Calculated properties

compound	symmetry	system	theory	remark	energy relative to the P2/m ordering [meV/atom]
ordered Hf0.5Ti0.5Te2	C2/m	-	r2SCAN	doubtful: it includes the strain energy of another functional's geometry	-1.175
Cd2HfN4Zr	Imma	Imma order with 62% unlike pairs	HISS+SOC	doubtful: it includes the strain energy of another functional's geometry	130.2
LaP4ScY2	Cmmm	-	r2SCAN	-	-34.30
Ag3KO6Rb2	C2/m	C2/m order with 67% unlike pairs	PBEsol	-	0.138
PbSn2HgSe4	Cmmm	-	PET-OMat-S (machine-learned potential)	-	1.397
GeLa4P2Se	Cmmm	-	r2SCAN	-	15.40
Ba4BrGeITe	Imma	Imma order with 50% unlike pairs	vdW-DF2	-	0.165
GeLa4PTe2	Imma	Imma order with 46% unlike pairs	SOGGA	doubtful: it includes the strain energy of another functional's geometry	1.648
Bi2LiNaTe4	Imma	Imma order with 62% unlike pairs	r2SCAN	-	63.33
Ba2CaS4Sr	P-1	-	PBEsol	-	19.48
La4PtS2Se	Cmmm	-	HISS+SOC	doubtful: it includes the strain energy of another functional's geometry	-9.638
Ca2InLaS4	Cmmm	-	PET-OMat-S+D3(BJ) (machine-learned potential)	-	-8.093